Formula & Symmetry & Case & Functional & Remark & Result \\
\hline
T′-La2CuO4 & I4/mmm & - & PBEsol & - & density of states within about 0.2 eV of the Fermi level 0.126 states/eV per atom \\
MgSc2SeSTe2 & P1 & same cell size and shape as MgIn2SeSTe2 & RS-DDH & - & calculated smallest direct gap 2.720 eV \\
TiPdCuAu & I$\bar{4}$m2 & - & revTPSS & doubtful: it includes the strain energy of another functional's geometry & formation energy -0.37 eV per atom \\
MgAu$_{2}$Se$_{4}$ & I4$_{1}$/a & - & HSE06 & - & lattice constant a 7.030 Å; lattice constant c 12.59 Å; density 7.839 g/cm³; mean distance to the nearest neighbour 2.513 Å; mean distance from Se to its 2 nearest neighbours 2.486 Å \\
V$_{2}$Ir$_{3}$Al & P4/mmm & - & SCAN & - & density of states within about 0.4 eV of the Fermi level 0.720 states/eV per atom \\
Ga$_{2}$Al$_{3}$O$_{8}$ & C2/m & -1% biaxial strain in the (010) plane & r²SCAN & - & lowest optical phonon at the zone centre (negative if imaginary) 161.5 cm⁻¹ \\
Al2CO & P-4m2 & - & LDA & - & electron effective mass 0.26 electron masses \\
Sc$_{3}$Ni$_{2}$Ga & P4/mmm & - & BEEF-vdW & - & formation energy -0.55 eV per atom \\